{"compound": "MgHgSeTe", "space_group": "#160", "method": "DFT-r2SCAN", "remark": "without LO-TO splitting", "top zone-centre optical mode [cm-1]": 244}
{"compound": "MoPd4", "space_group": "#87", "system": "+3% biaxial strain parallel to (001)", "method": "DFT-HSE06", "lowest q = 0 optical phonon frequency ν_opt (minus sign if imaginary) [cm-1]": 134.9}
{"compound": "La3Y2LuSb3As3", "space_group": "#8", "method": "DFT-HSE06", "formation energy [eV/atom]": -1.59}
{"compound": "SrGaTlS4", "space_group": "#125", "method": "DFT-PBEsol", "Debye temperature (elastic) [K]": 233.0}
{"compound": "AgAl3As2Se2", "space_group": "#115", "method": "r²SCAN+SOC", "volume per atom [Å^3/atom]": 23.8}
{"compound": "Zr4CdSiC2", "space_group": "#187", "method": "DFT-PBEsol", "remark": "doubtful", "phonon-limited basal-plane resistivity at 300 K [uOhm cm]": 34.61, "ρc (phonon-limited, 300 K) [uOhm cm]": 199.7, "λe-ph": 0.593, "electron mean free path at 300 K [nm]": 4.206}
{"compound": "open-framework Si (Si24)", "system": "-1.6% axial strain in the [010] direction", "method": "DFT (LDA)", "lowest q = 0 optical phonon frequency ν_opt (minus sign if imaginary) [cm-1]": 52.96}
{"compound": "In5AlAs2Sb4", "space_group": "#156", "method": "DFT-r2SCAN", "volume per atom [Å^3/atom]": 32.0}